At the rev-vdW-DF2 on r2SCAN+rVV10 geometries level, single Pd atom on freestanding 1T-PtSe2 monolayer with two Se vacancies at nearest sites on opposite faces (remark: not checked against measurements; leaving the opening costs more) shows a barrier to pass through the sheet from where it lands of 1.84 eV.